{"formula": "bare TiN(100)", "case": "reaction Ir(acac)3 → IrC5H7O2* + C5H7O2* + C5H7O2* (in which further bonds part too; Ir(acac)3 = tris(acetylacetonato)iridium), 1.78 nm² cell, gas at 10 Pa", "xc": "transition-state theory on optB88-vdW//r2SCAN+rVV10", "remark": "r2SCAN+rVV10 missed its lab check on sticking probabilities; a structure isn't fully relaxed; other bonds change too; the adsorbed molecule has a nearly broken bond", "common logarithm of the net per-site reaction rate in s⁻¹ at 150 °C, competition from other reactions ignored": 4.1, "common logarithm of the net per-site reaction rate in s⁻¹ at 250 °C, competition from other reactions ignored": 4.0, "common logarithm of the net per-site reaction rate in s⁻¹ at 350 °C, competition from other reactions ignored": 4.0, "common logarithm of the net per-site reaction rate in s⁻¹ at 450 °C, competition from other reactions ignored": 3.9}
{"formula": "clean Ru(101̄0) surface", "case": "reaction HfCl4 → HfCl3* + Cl* at a full inhibitor layer of (dimethylamino)trimethylsilane (bound by SiMe3(NMe2) → SiC5H14N* + ½ H2; 2.2 per nm²), 0.92 nm² cell", "xc": "rev-vdW-DF2//r2SCAN+rVV10", "remark": "not checked against measurements; its electronic state is in doubt; r2SCAN+rVV10's magnetism here may be an artefact", "final-state energy with products adsorbed, relative to reactants at infinite separation [eV]": -1.86}